First-principles data

Ga2Te3 (No. 8), neutral Ga vacancy defect (v_Ga), 35-atom simulation cell, Te-rich chemical potentials
functional: HSE06 hybrid DFT
remark: doubtful: it includes the strain energy of another functional's geometry
defect formation enthalpy ΔHf: 0.9 eV

La3AuAl3Si2 (No. 157), neutral antisite Al on the Si sublattice (Al_Si), 27-atom simulation cell, with respect to the elemental phases
functional: HSE06 hybrid DFT
remark: doubtful: it includes the strain energy of another functional's geometry
defect formation enthalpy ΔHf: 0.5 eV

Pt2B (Fddd), neutral Pt interstitial, 24-atom cell, B-rich
functional: LAK
remark: doubtful: it includes the strain energy of another functional's geometry
defect formation enthalpy ΔHf: 3.5 eV

KNaMg2P2 (P4mm), neutral Na-on-Mg antisite, 24-atom cell, from the pure elements
functional: MACE-MPA-0+D3(BJ) (machine-learned potential)
defect formation enthalpy ΔHf: 1.2 eV

Ca3Cu3Zn8 (No. 12), neutral Zn vacancy defect (v_Zn) (5-fold site), 28-atom simulation cell, with respect to the elemental phases
functional: SevenNet-0 (machine-learned potential)
defect formation enthalpy ΔHf: 0.9 eV

In3Al3P2Sb4 (No. 1), neutral antisite Al on the In sublattice (Al_In) (next to 4 Sb), 24-atom simulation cell, with respect to the elemental phases
functional: r²SCAN+D3(BJ)-ATM
defect formation enthalpy ΔHf: -0.3 eV

Cd6S5Se (No. 10), neutral Cd self-interstitial (Cd_i), 48-atom simulation cell, with respect to the elemental phases
functional: PET-OMAD-S (machine-learned potential)
defect formation enthalpy ΔHf: 1.4 eV

Sr2FeAlO6 (P4/mmm), neutral Al vacancy, 40-atom cell, from the pure elements
functional: HSE06 hybrid DFT
remark: doubtful: it includes the strain energy of another functional's geometry
defect formation enthalpy ΔHf: 13.0 eV

Y8C3Se4O (R-3m), neutral Se interstitial, 32-atom cell, from the pure elements
functional: r2SCAN meta-GGA
defect formation enthalpy ΔHf: 0.2 eV

Ca4RhPd3 (No. 123), neutral Rh vacancy defect (v_Rh), 32-atom simulation cell, with respect to the elemental phases
functional: SG4
remark: doubtful: it includes the strain energy of another functional's geometry
defect formation enthalpy ΔHf: 0.0 eV

La2Pt4AuSn3 (No. 115), neutral Pt vacancy defect (v_Pt) (site 3 of 3), 30-atom simulation cell, with respect to the elemental phases
functional: r2SCAN meta-GGA
remark: doubtful: it includes the strain energy of another functional's geometry
defect formation enthalpy ΔHf: 1.4 eV

MgZnSnO4 (No. 74), neutral O vacancy defect (v_O) (next to 1 Mg, 2 Sn and 1 Zn), 28-atom simulation cell, with respect to the elemental phases
functional: SevenNet-0 (machine-learned potential)
defect formation enthalpy ΔHf: 5.1 eV

BaRhO6I (No. 149), neutral He at an interstitial site (He_i), 27-atom simulation cell, with respect to the elemental phases
functional: TM
remark: doubtful: it includes the strain energy of another functional's geometry
defect formation enthalpy ΔHf: 0.1 eV

Mg2FeTaO6 (No. 146), neutral Ta vacancy defect (v_Ta), 40-atom simulation cell, with respect to the elemental phases
functional: r2SCAN meta-GGA
remark: not the ground state; doubtful
defect formation enthalpy ΔHf: 13.5 eV

Hf2Ta3Mo3C8 (No. 1), neutral antisite Mo on the Ta sublattice (Mo_Ta) (site 2 of 3), 32-atom simulation cell, with respect to the elemental phases
functional: BEEF-vdW
remark: doubtful: it includes the strain energy of another functional's geometry
defect formation enthalpy ΔHf: 1.5 eV

FeRh2Pt (No. 123), neutral antisite Rh on the Pt sublattice (Rh_Pt), 32-atom simulation cell, with respect to the elemental phases
functional: HSE06 hybrid DFT
remark: doubtful: it includes the strain energy of another functional's geometry
defect formation enthalpy ΔHf: 0.4 eV

Ti3Rh2NiGaAl2 (Amm2), neutral Rh vacancy, 27-atom cell, from the pure elements
functional: GGA-PBEsol
defect formation enthalpy ΔHf: 3.3 eV

TiPbO4 (No. 109), neutral Ti vacancy defect (v_Ti), 24-atom simulation cell, with respect to the elemental phases
functional: r2SCAN meta-GGA
remark: doubtful: the cell's symmetry or starting geometry may have kept it from a lower structure
defect formation enthalpy ΔHf: 16.3 eV

Pb2SnSeTe2 (No. 1), neutral Se vacancy defect (v_Se) (next to 4 Pb and 2 Sn), 24-atom simulation cell, with respect to the elemental phases
functional: r2SCAN meta-GGA
remark: doubtful: it includes the strain energy of another functional's geometry
defect formation enthalpy ΔHf: 2.4 eV

SrPtPoO6 (P312), neutral O vacancy, 27-atom cell, from the pure elements
functional: SCAN
remark: doubtful: it includes the strain energy of another functional's geometry
defect formation enthalpy ΔHf: 2.4 eV

KCaAs (No. 129), neutral K self-interstitial (K_i), 24-atom simulation cell, with respect to the elemental phases
functional: DFT-LDA
remark: doubtful: it includes the strain energy of another functional's geometry
defect formation enthalpy ΔHf: 0.7 eV

Mg9LaRh3 (P-1), neutral Rh vacancy (next to 10 Mg), 26-atom cell, from the pure elements
functional: HSE06 hybrid DFT
remark: doubtful: it includes the strain energy of another functional's geometry
defect formation enthalpy ΔHf: 2.2 eV

AsOF (No. 4), neutral As vacancy defect (v_As), 36-atom simulation cell, with respect to the elemental phases
functional: rVV10
defect formation enthalpy ΔHf: 5.5 eV

ordered Cd0.375Zn0.625S0.625Se0.375 (No. 1), neutral antisite S on the Se sublattice (S_Se) (next to 3 Cd and 1 Zn), 32-atom simulation cell, with respect to the elemental phases
functional: r2SCAN meta-GGA
defect formation enthalpy ΔHf: -0.3 eV